Simulation summary

We ran PBEsol on Hf5ZrN8 (R-3m) and found that its harmonic mean of the directional hole effective masses is 0.626 m0 and its energy relative to the composition-weighted average of Hf3N4 and Zr3N4 in their Fd-3m forms is 5.177 meV per atom. When Zn5CdS2Se4 (R3) is calculated with PBEsol, the harmonic mean of the directional hole effective masses is 0.287 m0 and the energy relative to the composition-weighted average of Cd3SSe2 and Zn3SSe2 in their R3 forms is 13.5 meV per atom.